First-principles data

compound; symmetry; theory; result
Sc12C5O; C2/m; r2SCAN; "electric field gradient Vzz at O 0.19 ×10²¹ V/m²; EFG asymmetry (O) 0.01; O quadrupolar coupling magnitude 0.115 MHz; O NQR frequency ν_NQR (highest line) 0.035 MHz"
Al2CS; I-42d; r2SCAN; "electric field gradient Vzz at Al -6.56 ×10²¹ V/m²; EFG asymmetry (Al) 0.49; Al quadrupolar coupling magnitude 23.2 MHz; Al NQR frequency ν_NQR (highest line) 6.69 MHz; electric field gradient Vzz at C 0.23 ×10²¹ V/m²; EFG asymmetry (C) 0.00"